Computed values

Mg3Rh3Zn2B (space group P-62m, hexagonal); r2SCAN; mean Bader basin volume (Mg): 5.2 Å³; mean Bader basin volume (Rh): 20.8 Å³; mean Bader basin volume (Zn): 18.4 Å³; mean Bader basin volume (B): 8.1 Å³
NaTl3Be2Cl8 (space group P-3m1); r2SCAN+rVV10; mean Bader basin volume (Na): 8.4 Å³; mean Bader basin volume (Tl): 31.0 Å³; mean Bader basin volume (Be): 1.8 Å³; mean Bader basin volume (Cl): 30.5 Å³
Cd(BF4)I (space group C2/m, monoclinic); r2SCAN+rVV10; mean Bader basin volume (Cd): 18.5 Å³; mean Bader basin volume (B): 1.0 Å³; mean Bader basin volume (I): 47.7 Å³; mean Bader basin volume (F): 15.4 Å³
Ti12PtSn3 (space group Pmmm); r2SCAN; mean Bader basin volume (Ti): 13.8 Å³; mean Bader basin volume (Pt): 28.9 Å³; mean Bader basin volume (Sn): 28.2 Å³